First-principles data

Calculations on the gas-phase formation of WH(O)2Cl and BH2Cl from WO2Cl2 and BH3 via ligand exchange with collision-limit rate theory on PBE0-D3(BJ)//ωB97X-D3(BJ) (remark: not checked against measurements; no saddle was found, and the real rate may be far lower) yield an upper bound on log10(k_∞/cm³ molecule⁻¹ s⁻¹) at 100 °C of -12.1, an upper bound on log10(k_∞/cm³ molecule⁻¹ s⁻¹) at 200 °C of -11.3, an upper bound on log10(k_∞/cm³ molecule⁻¹ s⁻¹) at 300 °C of -10.7 and an upper bound on log10(k_∞/cm³ molecule⁻¹ s⁻¹) at 400 °C of -10.3.
Calculations on CuI + HCOOH → Cu(HCOO) + HI (gas-phase protonolysis) with collision-limit rate theory on r²SCAN-D4//ωB97X-D3(BJ) (remark: the same calculation in ωB97M-V missed its lab check on rates; no saddle was found, and the real rate may be far lower) yield an upper bound on log10(k_∞/cm³ molecule⁻¹ s⁻¹) at 100 °C of -21.8, an upper bound on log10(k_∞/cm³ molecule⁻¹ s⁻¹) at 200 °C of -19.2, an upper bound on log10(k_∞/cm³ molecule⁻¹ s⁻¹) at 300 °C of -17.5 and an upper bound on log10(k_∞/cm³ molecule⁻¹ s⁻¹) at 400 °C of -16.4.
Calculations on the gas-phase ligand exchange Al(CH3CH(CH3)O)(CH3)2 + Zn(C2H5)2 → Al(C2H5)(CH3)2 + Zn(CH3CH(CH3)O)(C2H5) with collision-limit rate theory on PW6B95-D3(BJ)//ωB97X-D3(BJ) (remark: not checked against measurements; no saddle was found, and the real rate may be far lower) yield an upper bound on log10(k_∞/cm³ molecule⁻¹ s⁻¹) at 100 °C of -20.2, an upper bound on log10(k_∞/cm³ molecule⁻¹ s⁻¹) at 200 °C of -17.8, an upper bound on log10(k_∞/cm³ molecule⁻¹ s⁻¹) at 300 °C of -16.3 and an upper bound on log10(k_∞/cm³ molecule⁻¹ s⁻¹) at 400 °C of -15.2.
With collision-limit rate theory on CCSD(T)//ωB97X-D3(BJ), we obtain for the gas-phase ligand exchange ZrF4 + Al(CH3)3 → Zr(CH3)F3 + Al(CH3)2F (remark: not checked against measurements; no saddle was found, and the real rate may be far lower; the pair may be trapped as a complex) an upper bound on log10(k_∞/cm³ molecule⁻¹ s⁻¹) at 100 °C of -10.3, an upper bound on log10(k_∞/cm³ molecule⁻¹ s⁻¹) at 200 °C of -9.9, an upper bound on log10(k_∞/cm³ molecule⁻¹ s⁻¹) at 300 °C of -9.7 and an upper bound on log10(k_∞/cm³ molecule⁻¹ s⁻¹) at 400 °C of -9.6.
With collision-limit rate theory on r²SCAN-D4//ωB97X-D3(BJ), we obtain for RhCl(PF3)2 + CH3OH → Rh(CH3O)(PF3)2 + HCl (gas-phase protonolysis) (remark: the same calculation in ωB97M-V missed its lab check on rates; no saddle was found, and the real rate may be far lower) an upper bound on log10(k_∞/cm³ molecule⁻¹ s⁻¹) at 100 °C of -18.3, an upper bound on log10(k_∞/cm³ molecule⁻¹ s⁻¹) at 200 °C of -16.7, an upper bound on log10(k_∞/cm³ molecule⁻¹ s⁻¹) at 300 °C of -15.7 and an upper bound on log10(k_∞/cm³ molecule⁻¹ s⁻¹) at 400 °C of -14.9.
Calculations on the WCl4 + SiCl4 abstraction channel of the gas-phase WCl5 + SiCl3 reaction with collision theory for hard spheres 5 Å across (remark: not checked against measurements; no saddle was found, and the real rate may be far lower) yield an upper bound on log10(k_∞/cm³ molecule⁻¹ s⁻¹) at 100 °C of -9.7, an upper bound on log10(k_∞/cm³ molecule⁻¹ s⁻¹) at 200 °C of -9.6, an upper bound on log10(k_∞/cm³ molecule⁻¹ s⁻¹) at 300 °C of -9.6 and an upper bound on log10(k_∞/cm³ molecule⁻¹ s⁻¹) at 400 °C of -9.5.
With collision-limit rate theory on CCSD(T)//ωB97X-D3(BJ), we obtain for the gas-phase formation of MoBr3Cl and Al(CH3)2Br from MoBr4 and Al(CH3)2Cl via ligand exchange (remark: not checked against measurements; no saddle was found, and the real rate may be far lower) an upper bound on log10(k_∞/cm³ molecule⁻¹ s⁻¹) at 100 °C of -10.5, an upper bound on log10(k_∞/cm³ molecule⁻¹ s⁻¹) at 200 °C of -10.2, an upper bound on log10(k_∞/cm³ molecule⁻¹ s⁻¹) at 300 °C of -10.0 and an upper bound on log10(k_∞/cm³ molecule⁻¹ s⁻¹) at 400 °C of -9.8.
Calculations on the gas-phase reaction MoH2Cp2 + Si(OSiH3)3 → MoHCp2 + SiH(OSiH3)3 (second reactant: a molecular model of an E′ centre, which is a threefold Si with an unpaired electron; surface modeled: silica) with collision theory for hard spheres 5 Å across (remark: not checked against measurements; no saddle was found, and the real rate may be far lower) yield an upper bound on log10(k_∞/cm³ molecule⁻¹ s⁻¹) at 100 °C of -9.6, an upper bound on log10(k_∞/cm³ molecule⁻¹ s⁻¹) at 200 °C of -9.6, an upper bound on log10(k_∞/cm³ molecule⁻¹ s⁻¹) at 300 °C of -9.6 and an upper bound on log10(k_∞/cm³ molecule⁻¹ s⁻¹) at 400 °C of -9.5.
With collision theory for hard spheres 5 Å across, we obtain for the abstraction reaction GeH4 + Cl → GeH3 + HCl in the gas phase (remark: not checked against measurements; no saddle was found, and the real rate may be far lower) an upper bound on log10(k_∞/cm³ molecule⁻¹ s⁻¹) at 100 °C of -9.3, an upper bound on log10(k_∞/cm³ molecule⁻¹ s⁻¹) at 200 °C of -9.3, an upper bound on log10(k_∞/cm³ molecule⁻¹ s⁻¹) at 300 °C of -9.3 and an upper bound on log10(k_∞/cm³ molecule⁻¹ s⁻¹) at 400 °C of -9.2.
With collision-limit rate theory on PW6B95-D3(BJ)//ωB97X-D3(BJ) (ωB97X-V for some structures), we obtain for the gas-phase protolysis Ni(acac)2 + N2H4 → Ni(NH2NH)(acac) + Hacac (Hacac: acetylacetone (enol), acac: acetylacetonate) (remark: the same calculation in ωB97M-V missed its lab check on rates; no saddle was found, and the real rate may be far lower; a ground state's spin is unsure; needs a change of spin, so may be far slower) an upper bound on log10(k_∞/cm³ molecule⁻¹ s⁻¹) on the triplet surface at 100 °C of -19.5, an upper bound on log10(k_∞/cm³ molecule⁻¹ s⁻¹) on the triplet surface at 200 °C of -17.3, an upper bound on log10(k_∞/cm³ molecule⁻¹ s⁻¹) on the triplet surface at 300 °C of -15.8 and an upper bound on log10(k_∞/cm³ molecule⁻¹ s⁻¹) on the triplet surface at 400 °C of -14.8.
With collision-limit rate theory on PBE0-D3(BJ)//ωB97X-D3(BJ), we obtain for the gas-phase ligand exchange Al(CH3)2Cl + Al(CH3)2Cl → Al(CH3)Cl2 + Al(CH3)3 (remark: not checked against measurements; no saddle was found, and the real rate may be far lower) an upper bound on log10(k_∞/cm³ molecule⁻¹ s⁻¹) at 100 °C of -12.5, an upper bound on log10(k_∞/cm³ molecule⁻¹ s⁻¹) at 200 °C of -11.9, an upper bound on log10(k_∞/cm³ molecule⁻¹ s⁻¹) at 300 °C of -11.5 and an upper bound on log10(k_∞/cm³ molecule⁻¹ s⁻¹) at 400 °C of -11.2.
With collision theory for hard spheres 5 Å across, we obtain for the gas-phase abstraction Pt(CH3)3Cp + OH → Pt(CH2)(CH3)2Cp + H2O (remark: not checked against measurements; no saddle was found, and the real rate may be far lower) an upper bound on log10(k_∞/cm³ molecule⁻¹ s⁻¹) at 100 °C of -9.3, an upper bound on log10(k_∞/cm³ molecule⁻¹ s⁻¹) at 200 °C of -9.2, an upper bound on log10(k_∞/cm³ molecule⁻¹ s⁻¹) at 300 °C of -9.2 and an upper bound on log10(k_∞/cm³ molecule⁻¹ s⁻¹) at 400 °C of -9.1.
Calculations on the gas-phase reaction HN(CH3)2 + Si(O)(OSiH3)2 → Si(OH)(OSiH3)2(N(CH3)2) (second reactant: a molecular model of a silanone, which is an Si=O; surface modeled: silica) with collision theory for hard spheres 5 Å across (remark: not checked against measurements; no saddle was found, and the real rate may be far lower) yield an upper bound on log10(k_∞/cm³ molecule⁻¹ s⁻¹) at 100 °C of -9.4, an upper bound on log10(k_∞/cm³ molecule⁻¹ s⁻¹) at 200 °C of -9.4, an upper bound on log10(k_∞/cm³ molecule⁻¹ s⁻¹) at 300 °C of -9.3 and an upper bound on log10(k_∞/cm³ molecule⁻¹ s⁻¹) at 400 °C of -9.3.
Calculations on the gas-phase formation of ZnH(CH3) and BH2CH3 from Zn(CH3)2 and BH3 via ligand exchange with collision theory for hard spheres 5 Å across (remark: not checked against measurements; no saddle was found, and the real rate may be far lower) yield an upper bound on log10(k_∞/cm³ molecule⁻¹ s⁻¹) at 100 °C of -9.2, an upper bound on log10(k_∞/cm³ molecule⁻¹ s⁻¹) at 200 °C of -9.1, an upper bound on log10(k_∞/cm³ molecule⁻¹ s⁻¹) at 300 °C of -9.1 and an upper bound on log10(k_∞/cm³ molecule⁻¹ s⁻¹) at 400 °C of -9.1.
Calculations on the gas-phase formation of YHCl2 and SiH3SiH2Cl from YCl3 and Si2H6 via ligand exchange with collision-limit rate theory on r²SCAN-D4//ωB97X-D3(BJ) (remark: not checked against measurements; no saddle was found, and the real rate may be far lower) yield an upper bound on log10(k_∞/cm³ molecule⁻¹ s⁻¹) at 100 °C of -29.2, an upper bound on log10(k_∞/cm³ molecule⁻¹ s⁻¹) at 200 °C of -24.7, an upper bound on log10(k_∞/cm³ molecule⁻¹ s⁻¹) at 300 °C of -21.7 and an upper bound on log10(k_∞/cm³ molecule⁻¹ s⁻¹) at 400 °C of -19.6.
Calculations on the gas-phase ligand exchange ZrF4 + Al(CH3)2Cl → ZrClF3 + Al(CH3)2F with collision-limit rate theory on PBE0-D3(BJ)//ωB97X-D3(BJ) (remark: not checked against measurements; no saddle was found, and the real rate may be far lower; the pair may be trapped as a complex) yield an upper bound on log10(k_∞/cm³ molecule⁻¹ s⁻¹) at 100 °C of -9.6, an upper bound on log10(k_∞/cm³ molecule⁻¹ s⁻¹) at 200 °C of -9.6, an upper bound on log10(k_∞/cm³ molecule⁻¹ s⁻¹) at 300 °C of -9.5 and an upper bound on log10(k_∞/cm³ molecule⁻¹ s⁻¹) at 400 °C of -9.5.